First-principles data

When Zr3Cu2 (space group I4/mmm, no. 139) is calculated with EAM (force field) (remark: without LO-TO splitting), the highest phonon wavenumber at q = 0 (without LO–TO splitting) is 238 1/cm.

We ran r2SCAN meta-GGA on RbCoF6 (space group R-3m, no. 166) (constrained to the RbIrF6 lattice) and found that its lowest optical phonon frequency at Γ (imaginary shown as negative) is -72.76 1/cm.

We ran HSE06 hybrid DFT on YFe2P2 (space group I4/mmm) and found that its V/N is 13.4 Å3/atom.

When CdHgZn2Se4 (space group P3m1, no. 156) (external pressure of 2 GPa) is calculated with r2SCAN meta-GGA, the V/N is 25.0 Å3/atom.

When Mg2CdZnTe4 (space group Amm2, no. 38) is calculated with r²SCAN+D3(BJ), the V/N is 32.2 Å3/atom.

When La2O2BrI (space group P4mm, no. 99) is calculated with HSE06 hybrid DFT, the calculated band gap is 4.85 eV.

We ran DFT (PBEsol) on Ba2Zn2O2SeTe (space group P3m1, no. 156) (remark: without LO-TO splitting) and found that its highest phonon wavenumber at q = 0 (without LO–TO splitting) is 570 1/cm.

When Pb6S5Se (space group C2/m, no. 12) is calculated with r2SCAN meta-GGA (remark: doubtful), the conduction-band effective mass is 0.17 m0.

We ran GFN1-xTB (tight binding) on InAl3P3Bi (space group P3m1, no. 156) (external pressure of 4.5 GPa) and found that its V/N is 24.2 Å3/atom.

When FeAs2O (space group Pmc2_1, no. 26) is calculated with r²SCAN+D3(BJ), the total magnetic moment per atom is 0.00 Bohr magnetons per atom.

We ran DFT (PBEsol) on LaYCuGe (space group Amm2, no. 38) (remark: without LO-TO splitting) and found that its highest phonon wavenumber at q = 0 (without LO–TO splitting) is 197 1/cm.

We ran HLE16 on Ca4AsPO (space group I4mm, no. 107) and found that its mean high-frequency relative permittivity is 6.725 and its static refractive index n(0) averaged over directions is 2.593.

We ran DFT (PBEsol) on Ta8AlGaGe2 (space group P422, no. 89) (biaxial ε_∥ = +1.2%, (001) plane) (remark: doubtful) and found that its strain energy per atom is 5.531 meV per atom.

We ran DD-RSH-CAM+SOC on Mg2CdSe2Te (space group Cmc2_1, no. 36) (-3% strain along [100], no Poisson relaxation) and found that its calculated band gap is 3.20 eV.

When Cu2IrAg (space group Pmmm, no. 47) (constrained to the Ru2IrAg lattice) is calculated with r2SCAN meta-GGA, the ρ(300 K) is 23.8 μΩ·cm.

When Sn2Si3Ge3 (space group Pm) (+2% uniaxial strain along [001], other dimensions held) is calculated with GFN1-xTB (tight binding), the lowest optical phonon frequency at Γ (imaginary shown as negative) is 36.75 1/cm.